Simulation summary

Calculations on the reaction Hf(NMe2)2* + 2 Cl* → Hf vacancy + HfCl2(NMe2)2(g) at a top Hf atom (originally bonded to 4 O and 3 Cl) on Cl-terminated (-111) surface of monoclinic HfO2 with 9.2 Cl atoms per nm² (1.31 nm² surface cell) with HSE06-D3(BJ)//r2SCAN+rVV10 (remark: not checked against measurements; includes the strain of a crowded layer; may include a rearrangement of the surface) yield a desorption energy of the etch product of 2.03 eV.
With ωB97M-V//r2SCAN+rVV10, we obtain for the reaction AlCl* + 2 F* → Al vacancy + AlF2Cl(g) at a top Al atom (originally bonded to 5 F) on AlF3 in the amorphous phase (1.39 nm² surface cell) (remark: not checked against measurements; one site of one small amorphous model) a desorption energy of the etch product of 4.11 eV.
With rev-vdW-DF2//r2SCAN+rVV10, we obtain for the reaction AlCl3(TMEDA)* + 3 H* (on O) → Al vacancy holding 3 H + AlCl3(TMEDA)(g) (TMEDA = tetramethylethylenediamine) at a top Al atom (originally bonded to 3 O) on Al2O3(0001) (α phase, bare surface) (1.37 nm² surface cell) (remark: not checked against measurements; a state may be metastable) a desorption energy of the etch product of 2.10 eV.
With rev-vdW-DF2//r2SCAN+rVV10, we obtain for the reaction La(OiPr)2* + F* → La vacancy + LaF(OiPr)2(g) at a top La atom (originally bonded to 9 F) on LaF3(0001) (1.33 nm² cell) (remark: not checked against measurements) a desorption energy of the etch product of 5.75 eV.